According to r2SCAN, triclinic PdSi3P2 (P1) (remark: signs depend on the cell's orientation) has a piezoelectric strain coefficient (d11) of 0.3 pC/N, a piezoelectric strain coefficient (d12) of 0.1 pC/N, a piezoelectric strain coefficient (d13) of -0.2 pC/N, a piezoelectric strain coefficient (d14) of -1.2 pC/N, a piezoelectric strain coefficient (d15) of 0.5 pC/N and a piezoelectric strain coefficient (d16) of -2.2 pC/N.